Q: What does transition-state theory on rev-vdW-DF2//r2SCAN+rVV10 give for the reaction [C7H6O]* + Mo(CO)6 → [C7H6O]Mo(CO)5* + CO at a full inhibitor layer of benzaldehyde (bound by benzaldehyde → benzaldehyde*; 2.2 per nm²), less one molecule per cell, on bare TiN(100) (1.78 nm² cell, gas at 10 Pa) (remark: not checked against measurements; with estimated vibrations)?
A: The log10 of the reaction probability per collision (250 °C) is -3.7.

Task: estimate the transition-state theory on optB88-vdW//r2SCAN+rVV10 result for the reaction Mo(CO)6 → Mo(CO)5* + CO* at a full inhibitor layer of aniline (bound by aniline → C6H6N* + ½ H2; 2.7 per nm²), less one molecule per cell, on clean (110) facet of W (10 Pa gas pressure, 1.48 nm² cell) (remark: not checked against measurements; an upper limit; with estimated vibrations).
Answer: log10 of the reaction probability per collision (250 °C) 0.0

Q: What does transition-state theory on rev-vdW-DF2//r2SCAN+rVV10 give for the reaction MoF6 → MoF4* + F* + F* at a full inhibitor layer of ethanol (bound by EtOH → C2H5O* + ½ H2; 5.9 per nm²) on bare Mo(110) (1.54 nm² cell, gas at 10 Pa) (remark: not checked against measurements; an upper limit; the inhibitors move aside, over an unknown barrier; with estimated vibrations)?
A: The log10 of the reaction probability per collision (400 °C) is 0.0.